Computed values

Ti-Mo compound Ti5Mo3 [Pmm2, #25], substitutional manganese on the titanium site (site 1 of 4), 1 of 20 replaced by r2SCAN -> unit-cell parameter a 3.163 angstrom, unit-cell parameter b 6.325 angstrom, unit cell dimension c 6.412 angstrom, average distance from the impurity site to the 14 nearest atoms 2.905 angstrom, per-atom volume change ΔV/V0 -1.916 %
Cs2Cu2SSe(010) surface [Amm2, #38], 5.4 Å thin film by HSE06 -> surface formation energy 0.16 J m⁻²
Ba-Ca-Bi compound BaCaBi [P4/nmm, #129] by PBEsol -> elastic modulus C33 51.07 GPa, elastic modulus C44 3.09 GPa, polycrystalline Poisson's ratio ν (Hill average) 0.356, longitudinal acoustic velocity (polycrystalline average) 2.619 km s⁻¹, transverse acoustic velocity vT in polycrystalline form 1.240 km s⁻¹, Debye temperature from elastic constants 124.0 K
NbS2 (niobium sulfide), substitutional selenium on the sulfur site in a sheet, 1 of 24 replaced by GAM (remark: doubtful: it includes the strain energy of another functional's geometry) -> substitutional energy -0.95 eV
SbSiTe2Y4 [P2/m, #10] by PBEsol -> bulk modulus 66 GPa
scheelite GeO4Zr by PBE0 -> calculated largest eigenvalue gap in the neighborhood of the Fermi level 6.535 eV, calculated HOMO-LUMO energy gap ΔEHL 6.535 eV
Pb3CdS4 (lead cadmium sulfide) [Imm2, #44], (100)-oriented surface, 4.1 Å thin film by HSE06 -> EA 2.58 eV
GeSi2Sn [Pmm2, #25], neutral silicon vacancy (next to 2 Ge and 2 Si), biaxial ε∥ = +1.5% on (001) ≡ {001}_tet, 32 atoms/cell, μi from the pure elements by SCAN (remark: doubtful: it includes the strain energy of another functional's geometry) -> formation energy E_f 3.16 eV